Relaxed structures from a DFT study of the N vacancy at the perfect basal screw dislocation in GaN (P63mc)

They can include metastable forms and reference structures, such as a clean host or a free molecule. Learned potentials proposed many of the starting structures, and made any amorphous part.

The defect in the dipole's cell (Ga288N287, charge -1), relaxed in r2SCAN:
575
Lattice="16.6421 -15.5336 1.5917 16.5744 15.5336 -1.592 0 0 12.7345" pbc="T T T"
N 23.259 7.511 -0.761
Ga 10.362 8.09 -0.61
N 12.203 7.452 -0.464
Ga 21.423 8.106 -0.542
N 21.428 10.058 -0.51
Ga 12.202 10.675 -0.478
N 21.445 4.9 -0.424
Ga 12.22 5.502 -0.405
N 17.738 7.456 -0.409
Ga 15.899 8.09 -0.394
N 15.896 10.041 -0.4
Ga 17.735 10.679 -0.402
N 15.914 4.864 -0.298
Ga 17.754 5.504 -0.311
N 17.728 12.63 -0.329
Ga 15.887 13.266 -0.3
N 12.203 2.265 -0.165
Ga 21.455 2.949 -0.203
N 17.755 2.279 -0.073
Ga 15.915 2.915 -0.11
N 15.936 -0.313 0.164
Ga 12.24 0.32 0.194
Ga 17.772 0.331 0.162
N 3.859 2.272 0.204
N 26.096 2.284 0.197
Ga 29.76 2.916 0.151
Ga 15.935 -2.263 0.318
N 21.472 -0.295 0.272
N 12.248 -2.908 0.391
N 17.772 -2.898 0.358
N 10.428 -0.32 0.38
Ga 23.284 0.426 0.385
Ga 10.413 -2.265 0.526
Ga 21.474 -2.244 0.467
Ga 26.091 5.554 0.536
N 10.411 -5.474 0.624
Ga 7.609 2.902 0.566
N 7.614 4.851 0.619
Ga 23.315 -4.824 0.696
N 23.309 -2.865 0.7
N 24.259 5.041 0.798
Ga 24.211 8.095 0.823
Ga 6.699 -4.847 0.91
N 6.687 -2.89 0.948
Ga 24.346 3.071 0.886
N 27.004 -5.492 0.962
Ga 9.443 5.49 0.975
N 9.428 7.442 0.965
Ga 27.001 -2.257 1.072
N 20.503 7.458 1.073
Ga 13.133 8.089 1.133
N 13.132 10.038 1.118
Ga 20.5 10.683 1.101
N 28.839 -2.912 1.209
Ga 4.851 -2.273 1.162
N 27.011 -0.316 1.213
N 13.15 4.861 1.21
Ga 20.525 5.501 1.184
N 14.973 7.454 1.197
Ga 18.665 8.09 1.173
N 18.661 10.044 1.181
Ga 14.969 10.677 1.194
Ga 6.643 0.347 1.311
N 9.391 2.249 1.254
N 18.686 4.865 1.286
Ga 14.987 5.503 1.276
N 14.963 12.626 1.276
Ga 18.652 13.267 1.271
N 4.835 -0.321 1.383
N 32.528 -0.318 1.45
Ga 28.834 0.32 1.4
Ga 13.141 2.913 1.414
Ga 1.14 0.327 1.474
N 14.972 2.272 1.486
N 20.577 2.281 1.494
Ga 18.712 2.914 1.493
N 15.017 -13.263 1.7
Ga 18.678 -12.614 1.743
Ga 15.004 0.324 1.735
N 28.841 2.263 1.725
N 13.177 -0.318 1.799
N 18.711 -0.307 1.778
Ga 20.555 0.336 1.837
Ga 4.793 2.923 1.837
Ga 27.01 2.903 1.833
N 13.191 -10.668 1.944
N 18.699 -10.663 1.905
Ga 15.021 -10.028 1.9
N 15.01 -2.905 1.921
Ga 18.704 -2.259 1.942
Ga 20.535 -10.021 2
N 15.014 -8.077 1.983
Ga 13.173 -7.441 2.04
Ga 18.698 -7.436 2.013
N 18.703 -5.486 2.014
Ga 15.012 -4.855 1.996
Ga 13.173 -2.268 1.959
Ga 9.444 0.318 1.963
N 6.587 2.239 2.026
N 20.536 -8.074 2.106
N 13.174 -5.491 2.064
Ga 20.544 -4.843 2.1
N 20.541 -2.89 2.058
N 27.002 4.855 2.093
N 9.493 -8.032 2.184
Ga 9.476 -4.852 2.236
N 9.464 -2.899 2.156
N 24.212 -0.186 2.198
Ga 6.663 5.487 2.2
Ga 24.234 -7.444 2.32
N 24.238 -5.492 2.301
Ga 24.213 -2.173 2.316
N 23.267 7.478 2.436
N 7.637 -5.479 2.478
Ga 26.065 -4.833 2.536
Ga 7.638 -2.259 2.533
Ga 23.3 5.526 2.458
N 26.044 -2.876 2.63
N 10.389 4.85 2.606
Ga 10.362 8.087 2.568
Ga 21.432 8.094 2.645
N 12.203 7.451 2.717
N 21.432 10.048 2.673
Ga 12.201 10.674 2.704
N 3.916 -2.898 2.756
Ga 29.763 -2.267 2.826
N 7.685 -0.314 2.751
Ga 26.044 0.326 2.815
Ga 10.379 2.907 2.843
N 21.471 4.85 2.773
Ga 12.221 5.501 2.777
N 17.737 7.455 2.771
Ga 15.898 8.09 2.788
N 15.896 10.041 2.783
Ga 17.736 10.676 2.783
N 15.911 4.864 2.881
Ga 17.751 5.503 2.867
N 17.728 12.629 2.854
Ga 15.887 13.266 2.882
N 2.072 -0.317 3.04
N 29.764 -0.32 2.984
Ga 3.897 0.335 3.025
N 12.205 2.264 3.013
Ga 31.591 0.322 3.058
N 17.735 2.273 3.081
Ga 15.905 2.914 3.058
Ga 21.492 2.882 3.102
N 17.757 -13.261 3.312
Ga 15.923 -12.62 3.315
N 15.932 -0.316 3.342
Ga 17.767 0.327 3.338
Ga 24.169 2.867 3.277
Ga 29.728 2.908 3.348
Ga 12.241 0.318 3.374
N 26.053 2.222 3.412
N 3.858 2.271 3.388
N 15.94 -10.67 3.481
Ga 17.774 -10.027 3.503
N 17.769 -2.905 3.534
Ga 15.933 -2.266 3.499
N 21.464 -0.312 3.494
N 21.464 -10.66 3.593
Ga 12.255 -10.034 3.56
N 12.248 -8.079 3.635
N 17.773 -8.078 3.594
Ga 15.933 -7.443 3.578
N 15.935 -5.492 3.588
Ga 17.774 -4.854 3.596
N 12.247 -2.912 3.574
N 10.428 -0.322 3.563
Ga 21.466 -7.444 3.715
N 21.471 -5.495 3.704
Ga 12.247 -4.86 3.663
Ga 10.412 -2.268 3.71
Ga 21.466 -2.258 3.665
Ga 7.61 2.901 3.749
Ga 26.037 5.464 3.727
Ga 10.407 -7.439 3.779
N 10.408 -5.486 3.818
Ga 23.261 0.452 3.816
N 7.614 4.849 3.802
N 23.302 -8.095 3.888
Ga 23.308 -4.843 3.872
N 23.296 -2.894 3.877
N 24.22 4.782 3.992
Ga 24.203 8.072 4.021
N 27.004 -5.495 4.135
Ga 6.701 -4.854 4.097
N 6.688 -2.895 4.135
N 9.431 7.44 4.147
Ga 9.445 5.489 4.157
N 20.501 7.444 4.249
Ga 4.852 -2.276 4.349
Ga 26.999 -2.26 4.267
Ga 13.132 8.087 4.316
N 13.131 10.035 4.3
Ga 20.504 10.67 4.286
N 28.839 -2.915 4.391
N 27.004 -0.324 4.415
N 9.393 2.247 4.436
N 13.148 4.859 4.392
Ga 20.518 5.487 4.364
N 14.972 7.453 4.38
Ga 18.666 8.085 4.356
N 18.662 10.039 4.364
Ga 14.969 10.676 4.376
Ga 6.643 0.346 4.494
N 18.667 4.869 4.465
Ga 14.985 5.502 4.457
N 14.965 12.625 4.459
Ga 18.655 13.263 4.453
N 4.836 -0.323 4.567
N 32.527 -0.319 4.63
Ga 28.815 0.326 4.59
Ga 13.138 2.912 4.595
Ga 1.14 0.326 4.657
N 14.969 2.271 4.663
N 20.434 2.252 4.663
Ga 18.638 2.918 4.664
N 14.996 -13.263 4.889
Ga 18.677 -12.615 4.927
Ga 15.001 0.322 4.915
N 28.772 2.271 4.917
N 13.174 -0.322 4.981
N 18.667 -0.328 4.962
Ga 20.497 0.319 5.026
Ga 4.794 2.922 5.021
N 13.178 -10.675 5.132
N 18.698 -10.665 5.089
Ga 15.01 -10.034 5.084
N 15.008 -2.909 5.103
Ga 13.171 -2.271 5.142
Ga 18.689 -2.274 5.126
Ga 9.444 0.317 5.146
Ga 26.896 2.896 5.055
Ga 20.534 -10.025 5.184
N 15.01 -8.082 5.167
Ga 13.169 -7.45 5.224
Ga 18.693 -7.444 5.197
N 13.173 -5.499 5.248
N 18.693 -5.498 5.197
Ga 15.01 -4.859 5.179
N 20.519 -2.926 5.235
N 6.589 2.237 5.209
N 20.534 -8.078 5.29
Ga 20.535 -4.868 5.28
N 9.462 -2.905 5.341
N 26.976 4.845 5.294
N 9.466 -8.101 5.37
Ga 9.471 -4.857 5.421
N 24.273 -0.359 5.386
Ga 6.664 5.485 5.385
Ga 24.234 -7.452 5.503
N 24.238 -5.501 5.484
Ga 24.239 -2.281 5.496
Ga 23.29 5.383 5.642
N 23.277 7.385 5.616
N 7.635 -5.499 5.666
Ga 26.078 -4.864 5.723
Ga 7.638 -2.261 5.717
N 26.071 -2.924 5.821
N 10.389 4.848 5.79
Ga 10.365 8.078 5.755
Ga 21.447 8.058 5.824
N 3.918 -2.908 5.94
N 7.685 -0.316 5.934
N 12.206 7.447 5.902
N 21.439 10.023 5.855
Ga 12.205 10.67 5.888
Ga 29.765 -2.268 6.006
Ga 26.019 0.321 6.026
Ga 10.379 2.905 6.026
N 21.433 4.835 5.951
Ga 12.222 5.498 5.96
N 17.735 7.456 5.955
Ga 15.897 8.09 5.971
N 15.895 10.04 5.966
Ga 17.736 10.674 5.964
N 17.729 12.627 6.037
N 15.902 4.864 6.064
Ga 17.743 5.505 6.051
Ga 15.889 13.265 6.064
N 2.074 -0.32 6.221
N 29.769 -0.319 6.161
Ga 3.899 0.335 6.208
Ga 31.594 0.323 6.238
N 23.02 2.052 6.207
N 12.205 2.263 6.197
Ga 15.884 2.914 6.247
Ga 21.366 2.873 6.24
N 17.704 2.27 6.275
N 17.754 -13.262 6.495
Ga 15.919 -12.621 6.495
N 15.915 -0.321 6.529
Ga 17.746 0.323 6.525
Ga 29.719 2.91 6.513
Ga 12.24 0.317 6.557
N 3.86 2.27 6.571
N 15.937 -10.671 6.662
Ga 12.234 -10.045 6.743
Ga 17.771 -10.03 6.686
N 17.763 -2.912 6.722
Ga 15.927 -2.27 6.684
N 21.387 -0.393 6.663
N 10.428 -0.324 6.746
N 26 2.241 6.672
N 21.465 -10.662 6.778
N 12.238 -8.088 6.817
N 17.771 -8.081 6.78
Ga 15.93 -7.446 6.761
N 15.932 -5.496 6.772
Ga 12.242 -4.867 6.844
Ga 17.771 -4.86 6.781
N 12.245 -2.918 6.758
Ga 21.437 -2.31 6.844
Ga 21.464 -7.45 6.9
N 21.463 -5.502 6.892
Ga 10.411 -2.27 6.893
Ga 23.201 0.286 6.851
Ga 7.611 2.9 6.934
Ga 26.048 5.482 6.93
Ga 10.394 -7.461 6.952
N 10.404 -5.503 6.996
N 7.614 4.849 6.987
N 23.302 -8.097 7.073
Ga 23.305 -4.865 7.062
N 23.285 -2.922 7.068
Ga 24.197 8.056 7.189
N 27.011 -5.509 7.326
Ga 6.7 -4.859 7.279
N 6.688 -2.9 7.317
Ga 24.213 2.881 7.306
N 24.227 4.832 7.264
Ga 9.446 5.486 7.343
N 9.432 7.436 7.334
Ga 27.009 -2.269 7.448
N 20.501 7.448 7.434
Ga 4.852 -2.277 7.531
Ga 20.509 5.493 7.54
Ga 13.132 8.086 7.5
Ga 18.664 8.086 7.537
N 13.133 10.034 7.485
N 18.662 10.04 7.547
Ga 20.505 10.666 7.463
N 28.848 -2.918 7.575
N 27.024 -0.328 7.596
N 9.395 2.248 7.621
N 13.146 4.859 7.577
N 18.659 4.869 7.649
Ga 14.982 5.503 7.643
N 14.972 7.453 7.564
Ga 14.971 10.675 7.56
N 14.97 12.624 7.642
Ga 18.655 13.262 7.636
Ga 6.643 0.346 7.677
N 4.836 -0.324 7.75
N 32.532 -0.319 7.809
Ga 1.144 0.325 7.838
Ga 28.834 0.319 7.771
Ga 13.133 2.912 7.783
N 14.962 2.271 7.857
N 20.396 2.252 7.862
Ga 18.613 2.917 7.857
N 14.99 -13.262 8.066
Ga 18.679 -12.615 8.108
N 18.654 -0.33 8.15
Ga 14.996 0.321 8.103
N 28.815 2.265 8.106
N 13.17 -0.322 8.166
Ga 20.482 0.322 8.19
Ga 4.794 2.923 8.204
Ga 26.981 2.909 8.248
N 13.174 -10.674 8.311
N 18.699 -10.665 8.271
Ga 15.008 -10.034 8.264
N 15.006 -2.91 8.29
Ga 13.169 -2.272 8.325
Ga 18.683 -2.274 8.312
Ga 9.445 0.318 8.329
Ga 20.535 -10.025 8.369
N 15.008 -8.082 8.35
Ga 13.165 -7.449 8.402
Ga 18.694 -7.444 8.381
N 13.171 -5.498 8.429
N 18.692 -5.497 8.383
Ga 15.009 -4.859 8.362
N 20.514 -2.926 8.441
N 6.589 2.237 8.393
N 20.534 -8.079 8.477
Ga 20.534 -4.868 8.473
N 9.462 -2.908 8.523
N 24.281 -0.348 8.512
N 27.001 4.859 8.483
N 9.468 -8.093 8.56
Ga 9.469 -4.864 8.599
Ga 6.664 5.487 8.57
Ga 24.236 -7.455 8.69
N 24.241 -5.505 8.674
Ga 24.242 -2.275 8.669
N 7.632 -5.51 8.842
N 23.27 7.436 8.81
Ga 26.08 -4.865 8.906
Ga 7.639 -2.26 8.898
Ga 23.275 5.47 8.868
Ga 10.365 8.08 8.94
N 26.073 -2.922 9.001
N 10.39 4.849 8.977
Ga 21.434 8.08 9.009
N 21.435 10.038 9.04
N 3.918 -2.911 9.12
N 7.687 -0.316 9.116
N 21.434 4.866 9.133
Ga 12.222 5.499 9.147
N 12.207 7.448 9.087
N 17.734 7.458 9.139
Ga 12.206 10.67 9.072
Ga 17.735 10.677 9.147
Ga 29.772 -2.271 9.189
Ga 26.044 0.326 9.192
N 23.182 2.214 9.201
Ga 10.379 2.906 9.214
N 15.902 4.866 9.25
Ga 17.741 5.508 9.235
Ga 15.895 8.091 9.155
N 15.895 10.041 9.151
N 17.729 12.628 9.221
Ga 15.889 13.265 9.249
N 29.784 -0.323 9.343
N 2.074 -0.32 9.405
Ga 3.898 0.336 9.391
Ga 31.606 0.322 9.42
N 12.206 2.265 9.387
Ga 15.882 2.916 9.439
Ga 21.408 2.905 9.36
N 17.7 2.273 9.475
N 17.758 -13.262 9.675
Ga 15.925 -12.619 9.669
N 15.916 -0.319 9.717
Ga 12.24 0.318 9.744
Ga 17.746 0.327 9.713
Ga 29.763 2.918 9.693
N 15.941 -10.669 9.841
N 21.436 -0.329 9.828
N 3.86 2.271 9.754
N 26.024 2.262 9.838
Ga 12.253 -10.03 9.927
Ga 17.774 -10.027 9.868
Ga 15.932 -7.442 9.942
N 12.247 -2.913 9.942
N 17.763 -2.906 9.912
Ga 15.927 -2.267 9.869
N 10.428 -0.322 9.929
Ga 23.246 0.366 9.94
N 21.465 -10.661 9.962
N 12.244 -8.077 10.002
N 17.772 -8.078 9.965
N 15.933 -5.492 9.956
Ga 12.245 -4.861 10.026
Ga 17.772 -4.854 9.967
Ga 21.459 -2.271 10.021
Ga 10.401 -7.444 10.135
Ga 21.466 -7.445 10.086
N 21.469 -5.496 10.08
Ga 10.412 -2.267 10.074
Ga 7.611 2.902 10.118
Ga 26.062 5.513 10.111
N 10.406 -5.491 10.177
Ga 23.308 -4.851 10.246
N 23.295 -2.903 10.25
N 7.614 4.851 10.171
N 23.303 -8.095 10.26
N 24.238 4.88 10.447
Ga 24.206 8.106 10.369
N 27.011 -5.505 10.511
Ga 6.699 -4.852 10.455
N 6.688 -2.894 10.497
Ga 9.444 5.49 10.528
N 9.43 7.442 10.518
Ga 27.015 -2.264 10.625
Ga 24.244 2.929 10.557
N 20.495 7.462 10.619
Ga 20.501 10.679 10.646
Ga 4.851 -2.275 10.712
Ga 20.502 5.509 10.724
N 14.973 7.454 10.75
Ga 13.133 8.088 10.686
Ga 18.659 8.092 10.721
N 13.132 10.036 10.671
N 18.659 10.045 10.731
Ga 14.97 10.676 10.745
N 28.85 -2.918 10.757
N 27.039 -0.322 10.764
N 9.392 2.248 10.805
N 13.15 4.86 10.764
N 18.664 4.871 10.831
Ga 14.987 5.503 10.831
N 14.967 12.625 10.827
Ga 18.653 13.265 10.82
N 4.836 -0.323 10.933
Ga 6.643 0.347 10.861
Ga 28.851 0.323 10.946
N 32.532 -0.319 10.998
Ga 1.144 0.326 11.023
N 20.468 2.28 11.017
Ga 13.139 2.913 10.972
Ga 18.655 2.92 11.028
N 14.971 2.274 11.051
N 15.018 -13.264 11.247
Ga 18.679 -12.614 11.291
N 18.686 -0.315 11.327
Ga 15.001 0.325 11.291
N 28.86 2.268 11.271
Ga 15.023 -10.027 11.447
N 13.174 -0.319 11.352
Ga 20.516 0.347 11.37
Ga 4.793 2.924 11.388
Ga 27.044 2.934 11.392
N 13.194 -10.666 11.49
N 18.7 -10.663 11.455
N 15.015 -8.076 11.533
Ga 15.012 -4.854 11.546
N 15.009 -2.905 11.476
Ga 13.171 -2.268 11.509
Ga 18.695 -2.262 11.493
Ga 9.445 0.318 11.513
Ga 20.535 -10.021 11.553
Ga 13.175 -7.439 11.585
Ga 18.697 -7.436 11.565
N 13.175 -5.49 11.612
N 18.701 -5.487 11.567
N 20.532 -2.897 11.617
N 6.587 2.239 11.576
N 27.028 4.884 11.647
N 9.471 -8.065 11.741
N 20.535 -8.074 11.662
Ga 20.542 -4.847 11.655
N 9.464 -2.895 11.705
N 24.294 -0.298 11.673
Ga 9.475 -4.845 11.781
Ga 24.248 -2.235 11.844
Ga 6.663 5.489 11.752
Ga 24.235 -7.445 11.875
N 24.24 -5.491 11.859
N 7.639 -5.474 12.024
Ga 23.271 5.565 12.015
Ga 26.078 -4.852 12.087
Ga 7.638 -2.258 12.081
N 26.071 -2.907 12.177
N 10.389 4.85 12.159
N 3.917 -2.901 12.303
N 7.686 -0.314 12.301
Ga 26.069 0.361 12.348
N 23.234 2.279 12.291
Ga 29.768 -2.27 12.376
Ga 10.378 2.907 12.396
N 29.776 -0.322 12.532
N 2.073 -0.317 12.591
Ga 3.897 0.336 12.575
Ga 31.602 0.322 12.607
N 17.762 -13.261 12.86
Ga 15.932 -12.618 12.858
N 15.944 -10.667 13.028
N 21.464 -10.66 13.145
Ga 12.274 -10.017 13.105
Ga 17.777 -10.024 13.053
N 17.775 -8.075 13.148
Ga 15.935 -7.439 13.128
N 15.937 -5.488 13.14
Ga 17.777 -4.848 13.15
N 12.254 -8.066 13.182
Ga 12.251 -4.855 13.211
Ga 10.414 -7.422 13.314
Ga 21.469 -7.434 13.268
N 21.477 -5.481 13.26
N 23.302 -8.092 13.442
